* the aqueous cleavage of the Si-Si bond of SiF-Si at a corner of a ten-atom cage cut from silicon and capped with H, as on a (111) face (a cluster model of silicon) by HF2⁻ with NH4⁺, 3 further explicit waters, etchant at 1 mol/L, its parts already together, associative path: ωB97M-V/C-PCM//B3LYP-D4 (remark: this method missed its lab check) Gibbs energy barrier at 25 °C (largest rise from the reactants or any minimum reached first) 93.9 kJ/mol, log10 of the Eyring rate per bond in s⁻¹ (25 °C, 1 mol/L of preassociated etchant) -3.7
* aqueous-phase rupture of the Ge–Si linkage in GeH2(OH)-SiH3, a cluster mimicking SiGe, by HF2⁻ in the presence of NH4⁺, 3 additional explicit water molecules, 1 M preassociated etchant, direct pathway without adduct formation: ωB97M-V/C-PCM//B3LYP-D4 (remark: this method missed its lab check; ωB97M-V's barriers for Ge and SiGe are far above those from measured etch rates) Gibbs energy barrier at 25 °C (largest rise from the reactants or any minimum reached first) 153.3 kJ/mol, log10 of the Eyring rate per bond in s⁻¹ (25 °C, 1 mol/L of preassociated etchant) -14.1
* aqueous-phase oxidation of the Si-Si bond of SiH3-SiH3 (Si cluster model) by H2O2, with 2 more explicit water molecules and 1 mol dm⁻³ etchant, oxidation in more than one step, not the most favourable route found: DLPNO-CCSD(T)/CBS//B3LYP-D4 plus ωB97M-V/SMD solvation (remark: this method missed its lab check; a structure keeps a stray imaginary mode) Gibbs energy barrier at 25 °C (largest rise from the reactants or any minimum reached first) 129.7 kJ/mol
* H3O⁺-mediated In–N bond hydrolysis in InCl2(H2O)–NHIn(OH)2(H2O) (InN cluster model) in aqueous solution, with 3 extra water molecules treated explicitly, 1 mol L⁻¹ etchant, via hydrolysis: LC-ωPBE-D3(BJ)/SMD//B3LYP-D4 (remark: this method missed its lab check; the metal has fewer neighbors than in many solids, so may react far more easily than its film; the metal may hold too few waters; ωB97M-V's barriers on metals are below measured ones; forms with a further bridge, which can be much lower, were left out) Gibbs energy barrier at 25 °C (largest rise from the reactants or any minimum reached first) 70.6 kJ/mol, log10 of the Eyring rate per bond in s⁻¹ (25 °C, 1 mol/L of etchant) 0.4